First-principles data

At the r2SCAN with HSE06's shift level, amorphous As36Ge34Se30 (remark: a learned potential made the glass) shows a n (λ = 1550 nm) of 3.640.
At the r2SCAN level, amorphous As31Ge13Se56 (remark: a learned potential made the glass) shows a static relative permittivity εr of 10.2.
At the r2SCAN+rVV10 level, amorphous Hf61Y33Si6 oxide (remark: a learned potential made the glass) shows a material density of 7.701 g/cm³, an E-modulus of 128 GPa, an average cation coordination number of 6.31, an average bond length of 2.160 Å and a ΔE_form of -3.74 eV atom⁻¹.
According to r2SCAN with HSE06's shift, amorphous SiAlSrOxNy (Si:Al:Sr = 62:32:6, O:N = 47:53) (remark: a learned potential made the glass) has a calculated Eg (Tauc) of 4.98 eV and a n (λ = 633 nm) of 1.842.
At the r2SCAN with HSE06's shift level, amorphous HfLaOxNy (Hf:La = 60:40, O:N = 83:17) (remark: a learned potential made the glass) shows a calculated Eg (Tauc) of 3.90 eV and a n (λ = 633 nm) of 2.201.
According to r2SCAN with HSE06's shift, amorphous Zn62Ga31In7 oxide (remark: a learned potential made the glass) has a n (λ = 633 nm) of 1.994.
At the r2SCAN level, amorphous Sn50In36Zn14 oxide (remark: a learned potential made the glass) shows a static relative permittivity εr of 15.8.
According to r2SCAN with HSE06's shift, amorphous In77Si17Ge6 oxide (remark: a learned potential made the glass) has a calculated Eg (Tauc) of 2.52 eV and a n (λ = 633 nm) of 1.988.
According to r2SCAN+rVV10, amorphous Si87Al13 oxide (remark: a learned potential made the glass) has a material density of 2.290 g/cm³, an E-modulus of 73.5 GPa, an average cation coordination number of 4.02, an average bond length of 1.635 Å and a ΔE_form of -2.98 eV atom⁻¹.
According to r2SCAN+rVV10, amorphous SiCaOxNy (Si:Ca = 80:20, O:N = 63:37) (remark: a learned potential made the glass) has a material density of 2.710 g/cm³, an E-modulus of 112 GPa, an average cation coordination number of 4.39, an average bond length of 1.891 Å and a ΔE_form of -2.29 eV atom⁻¹.
According to r2SCAN+rVV10, amorphous Zn0.75In0.09W0.09Sn0.07O1.295 (remark: a learned potential made the glass) has a material density of 6.220 g/cm³, an E-modulus of 96.3 GPa, an average cation coordination number of 4.67, an average bond length of 2.003 Å and a ΔE_form of -1.72 eV atom⁻¹.
According to r2SCAN+rVV10, amorphous In82Zn12Ga6 oxide (remark: a learned potential made the glass) has a material density of 6.722 g/cm³, an E-modulus of 113 GPa, an average cation coordination number of 5.42, an average bond length of 2.136 Å and a ΔE_form of -1.78 eV atom⁻¹.